Computed values

With HSE06 on r2SCAN geometries, we obtain for an In atom (neighbours O at 2.05, 2.09, 2.13, 2.13 and 2.22 Å; nearest metal Zn at 2.95 Å; 2.86 Å from the defect) at interstitial H (charge 0; as H on metal; nearest metals Zn at 1.7 Å, In at 1.9 Å, Ga at 2.8 Å, Zn at 2.8 Å and In at 2.9 Å) in amorphous InGaZnO4 (remark: a learned potential made the glass; the structure isn't a minimum in HSE06; this method's Ga and In couplings were 30 to 70% too small in two measured radicals; the isotropic part lacks core polarization; this form is never the stable one in HSE06) an isotropic ¹¹⁵In hyperfine coupling of -29.2 MHz, a principal ¹¹⁵In hyperfine value (smallest in size) of -28.8 MHz, a principal ¹¹⁵In hyperfine value (middle in size) of -29.2 MHz and a principal ¹¹⁵In hyperfine value (largest in size) of -29.5 MHz.
With PBE0-D3(BJ)/SMD//B3LYP-D4, we obtain for the cleavage of the Si–C bond in Si(OH)₃-CH₂SiH₃ (model cluster for SiC or SiCO) by aqueous HF₂⁻ (2 further explicit waters, etchant at 1 mol/L, an alternative to the lowest path found, dissociative path) (remark: this method missed its lab check) a Gibbs energy barrier at 25 °C (largest rise from the reactants or any minimum reached first) of 167.4 kJ/mol.
With DD-PBE0, we obtain for amorphous indium zinc oxide (1:5 In:Zn) with one O replaced by N (O site, originally CN = 4 with r(O–Zn) = 1.94, 1.94, 2.03, 2.14 Å) (remark: a learned potential made the glass; not checked against measurements, and a related check on crystals missed; a single hole may be bound too weakly; one site in one model) a transition level below conduction band (+1/0) of 0.98 eV, a transition level below conduction band (0/-1) of 0.90 eV, a transition level above valence band (+1/0) of 1.71 eV and a transition level above valence band (0/-1) of 1.79 eV.
With PBE0-D3(BJ)//ωB97X-D3(BJ), we obtain for the gas-phase dissociative ionization e⁻ + Ru(chd)(CO)3 → Ru(CO)3 + chd⁺ + 2 e⁻ (chd: 1,3-cyclohexadiene) (remark: not checked against measurements) a thermochemical threshold energy at 0 K of 10.57 eV.
With GGA-PBEsol, we obtain for the Σ59 (553)[1-10] symmetric tilt grain boundary in rock-salt HfN (remark: not checked against measurements; a lower structure may exist; may depend on the cell's size) a grain boundary energy of 2.250 J/m².
With r2SCAN+rVV10, we obtain for polar orthorhombic Hf₀.₅Zr₀.₅O₂ (space group 29) with a cation-site Ce fraction of 6.25% (biaxially strained (-2%) (111) film, single Hf₁₅Zr₁₅Ce₂O₆₄ SQS, coherent polarization reversal, O-crossing path through Pbcm (cation planes traversed)) a volume per cation site (at the transition state) of 32.67 Å³ and a calculated band gap (at the transition state) of 2.38 eV.
With HSE06 hybrid DFT, we obtain for a H interstitial defect adjacent to a Fe interstitial defect in diamond cubic Si (total magnetic moment 2 μB for q = +1 and 3 μB for q = 0, metastable configuration at q = +1) (remark: such values missed their lab check) an emission width at 0 K (electron capture at charge +1) of 0.11 eV.
Calculations on an ordered monolayer of the carboxylic acid C12H24O2 (R-COOH → RCOO* + ½ H2, R = undecyl) on bare Co(0001) (5.44 molecules per nm², 2 per cell) with r2SCAN+rVV10 on rev-vdW-DF2 geometries (remark: this kind of calculation missed its lab check; such changes were mostly too negative) yield a change in work function on coating of -1.63 eV.
Calculations on the gas-phase dissociation Si(O)HMe → SiHMe + O with r2SCAN-D4//ωB97X-D3(BJ) (remark: not checked against measurements) yield a bond dissociation energy at 0 K of 6.63 eV.
With r2SCAN+rVV10//rev-vdW-DF2, we obtain for MoOCl₃ on Si-terminated tetragonal MoSi₂(112) with 12.1 preadsorbed O atoms per nm² (slab cell with a surface area of 1.24 nm²) (remark: the same calculation in rev-vdW-DF2 missed its lab check on clean surfaces; the surface itself rearranges; it may split as it lands; the layer has a lower arrangement that the search missed; may include a further rebuilding of the surface) an adsorption energy (negative if bound) of -0.70 eV.
With r2SCAN+rVV10, we obtain for polar orthorhombic (Pca21) HfO2 with Lu on 6.25% of the cation sites and Nb on 6.25% of the cation sites (stress-free, one quasi-random Hf28Lu2Nb2O64 cell, uniform polarization reversal with the polar and spacer layers swapping roles) a mean travel of the anions relative to the cations of 0.573 Å and an effective charge of an anion over its travel of -1.96 e.
With PBEsol on r2SCAN geometries, we obtain for the IDB* inversion domain boundary on (101̄0) in ZnS in P6₃mc (translated along the interface relative to the ideal geometry) (remark: not checked against measurements) a fault energy of 156 mJ/m².
Calculations on a Zn dopant on a Si site in 4H-SiC in P6₃mc (4H polytype, charge +1, spin 3/2, on the hexagonal site of Si, about C3v symmetry, nucleus: C with 4 Si at 1.88 to 1.89 Å, 2.95 Å from the atom with the most spin, mean of 3 alike) with HSE06 hybrid DFT yield a principal ¹³C hyperfine value (smallest in size) of 1.34 MHz, a principal ¹³C hyperfine value (middle in size) of 1.52 MHz, a principal ¹³C hyperfine value (largest in size) of 6.71 MHz and a core-polarization part of the isotropic ¹³C hyperfine coupling of -1.90 MHz.
Calculations on the O-site F dopant in amorphous InGaZnO (In/Ga/Zn = 3/1/1) (site mean, E_F set to the CBM, μ values = ½E(F₂) and ½E(O₂)) with r2SCAN meta-GGA (remark: a learned potential made the glass; not checked against measurements; some sites trap no further electrons) yield a formation energy (charge +1) of -1.49 eV.
Calculations on gaseous Ir(CO)3(NO) (name: tricarbonyl(nitrosyl)iridium) with ωB97M-V//ωB97X-D3(BJ) yield a N 2p share of the extra electron's orbital in the relaxed anion of 48 %, a O 2p share of the extra electron's orbital in the relaxed anion of 36 %, a C 2p share of the extra electron's orbital in the relaxed anion of 7 %, a Ir 5d share of the extra electron's orbital in the relaxed anion of 4 % and a root-mean-square radius of the extra electron's orbital in the relaxed anion of 1.7 Å.
Calculations on an isolated C⁰–Rh⁰ atom pair (lowest electronic state found, classical scattering, repulsive part of the potential, vs. center-of-mass energy) with scalar-relativistic MP2 (remark: not checked against measurements; far from CCSD(T), as second order isn't enough) yield a momentum-transfer cross section (at 100 eV) of 2.27 Å², a momentum-transfer cross section (at 300 eV) of 1.43 Å², a momentum-transfer cross section (at 1000 eV) of 0.695 Å² and a momentum-transfer cross section (at 3000 eV) of 0.306 Å².
With rev-vdW-DF2, we obtain for the reaction MoBr* → Mo* + Br* on Mo/N-terminated β-Mo2N(001) a Mo-Br distance in the transition state (breaking bond) of 3.20 Å, a magnitude of the transition state's imaginary frequency (rigid slab) of 52 cm-1, a net Bader charge on the adsorbate in the transition state of -0.47 e and a zero-point correction to the forward barrier of -0.01 eV.
Calculations on an additional Cl atom in a-Ta₂N (average over simulation cells, lowest-energy site half occupied, in equilibrium with Cl₂ treated as an ideal gas) with r2SCAN meta-GGA (remark: not checked against measurements; the glass itself settled at a site, which makes this unsure; a most stable site has a host atom moved to another place, and a lower one may have been missed; a cell of the glass isn't fully settled; a learned potential made the glass) yield a log10 of the gas pressure in bar (25 °C) of -22.9, a log10 of the gas pressure in bar (100 °C) of -16.4 and a log10 of the gas pressure in bar (400 °C) of -5.1.
With r2SCAN+rVV10//rev-vdW-DF2, we obtain for the reaction RuH(PF3)4* → RuH(PF3)3* + PF3* on Al-terminated RuAl(100) (remark: the same calculation in rev-vdW-DF2 missed its lab check) an activation barrier from the adsorbed reactant of 1.16 eV.
With GGA-PBEsol, we obtain for a single Cu adatom on Cu(100) with Mo in a quarter of its top layer (remark: the added element's arrangement is assumed) a distance to the nearest Cu atom (at the easiest hop's saddle) of 2.30 Å, a height above the clean surface's outermost atom (at the easiest hop's saddle) of 1.79 Å, a Bader charge (at the easiest hop's saddle) of -0.09 e and a magnitude of its Hirshfeld spin moment (at the easiest hop's saddle) of 0.07 μB.
Calculations on the gas-phase reaction ZnCl(OMe) → ZnHCl + HCHO with transition-state theory on CCSD(T)//PBE0-D3(BJ) (remark: not checked against measurements) yield a log10 of the high-pressure rate constant in s⁻¹ (200 °C) of -4.4, a log10 of the high-pressure rate constant in s⁻¹ (300 °C) of -1.3 and a log10 of the high-pressure rate constant in s⁻¹ (400 °C) of 0.9.
Calculations on an unsupported (110) thin film of polar orthorhombic HfO₂ (space group Pmn21) with a thickness of 5 metal-atom layers (H₂O adsorbed on both surfaces at 2 per 47 Å² each, indexed to lattice parameters 3.4, 5.1 and 3.8 Å) with r2SCAN+rVV10 (remark: this method missed its lab check) yield a surface energy (mean of both faces, relative to the crystal and free H2O at 0 K) of 0.54 J/m2 and an energy change from the bare film (per H2O taken up, negative if favorable) of -1.627 eV.
Calculations on the band of the N-H stretch of weakly hydrogen-bonded NH bonded to two Si (9 modes per cell) on β-Si3N4(0001) with 6.0 Cl and 6.0 NH per nm² (1.5 nm² per periodic cell) with rev-vdW-DF2 (remark: not checked against measurements) yield an infrared intensity (per cell, field normal to the surface) of 86 km/mol.
Calculations on the gas-phase reaction Mn(CF3)(CO)5 → Mn(CF3)(CO)4 + CO with ωB97M-V//PBE0-D3(BJ) (remark: this method missed its lab check) yield a bond dissociation enthalpy at 298 K of 137.5 kJ/mol, a Gibbs energy of reaction at 298 K and 1 bar of 95 kJ/mol, a Gibbs energy of reaction at 500 K and 1 bar of 65 kJ/mol and a Gibbs energy of reaction at 700 K and 1 bar of 35 kJ/mol.
Calculations on wurtzite-structure Al₀.₈₃Sc₀.₁₇N with 12.5% of its cation sites occupied by In (fully relaxed, single Al₃₄Sc₈In₆N₄₈ SQS, single domain) with r2SCAN meta-GGA (remark: not checked against measurements) yield an elastic constant C11 of 323 GPa, an elastic constant C12 of 138 GPa, an elastic constant C13 of 119 GPa, an elastic constant C33 of 280 GPa and an elastic constant C44 of 97 GPa.
Calculations on interstitial F in TiAl in P4/mmm (under 1 bar of F2, if no compound forms) with r2SCAN+rVV10 on rescaled r2SCAN geometries (remark: not checked against measurements; run without spin, though r2SCAN would give the crystal moments; beyond the dilute limit, so only a formal value) yield a log10 of the solubility in F atoms per host atom (100 °C) of 24.3, a log10 of the solubility in F atoms per host atom (400 °C) of 11.5 and a log10 of the solubility in F atoms per host atom (800 °C) of 5.7.
Calculations on the gas-phase dissociation GeCl3(OSiH3) → GeCl3 + SiH3O with B2GP-PLYP-D3(BJ)//ωB97X-D3(BJ) (remark: not checked against measurements) yield a bond dissociation energy at 0 K of 4.44 eV.
With rev-vdW-DF2//r2SCAN+rVV10, we obtain for the reaction Ru(cymene)(chd) → Ru(cymene)* + chd (Ru(cymene)(chd) = (1,3-cyclohexadiene)(p-cymene)ruthenium) on amorphous WO₃ with an OH density of 4.1 nm⁻², as a model of native W oxide (in-plane cell area 1.46 nm²) (remark: not checked against measurements; one patch of a glass that a learned potential made) a reaction energy (from the separated reactants to the separated products) of 0.39 eV.
Calculations on a H interstitial defect in zinc-blende AlAs in F4̄3m (charge -1, atom: Al with 1 H at 1.86 Å and 4 As at 2.44 to 2.70 Å, 1.9 Å from the defect) with r2SCAN meta-GGA yield a Bader charge of Al (ground state) of 2.04 e and a change in the Bader charge of Al (from the perfect crystal) of 0.05 e.
With r2SCAN meta-GGA, we obtain for a Cl interstitial defect in wurtzite BeO (in the lowest-energy configuration along its migration path) (remark: a rival form or path lies close; not checked against measurements) a lowest principal value of the elastic dipole (positive if it expands the crystal) (charge -1, Fermi level at the valence band top) of 34.0 eV, a middle principal value of the elastic dipole (positive if it expands the crystal) (charge -1, Fermi level at the valence band top) of 36.2 eV and a highest principal value of the elastic dipole (positive if it expands the crystal) (charge -1, Fermi level at the valence band top) of 46.8 eV.
Calculations on the Σ3 (552)/(112) [11̄0] asymmetric tilt GB in bcc Fe with r2SCAN meta-GGA (remark: not checked against measurements) yield a work of cleaving the perfect crystal on the boundary's planes of 5.22 J/m².
With r2SCAN+rVV10, we obtain for the reaction O-[C3H9Si]* + WCl5 → O-WCl4* + [C3H9Si]Cl at a full inhibitor layer of (dimethylamino)trimethylsilane (bound by SiMe3(NMe2) + H* → SiC3H9* + C2H7N; 2.7 per nm²) on a-Al₂O₃ with a surface OH coverage of 7.2 per nm² (in-plane cell area 1.11 nm²) (remark: one patch of a glass that a learned potential made; the slab has a lower form) a reacting Si-Cl distance at the transition state of 2.46 Å, a reacting W-O distance at the transition state of 1.91 Å, a reacting Si-O distance at the transition state of 2.25 Å and a reacting W-Cl distance at the transition state of 2.41 Å.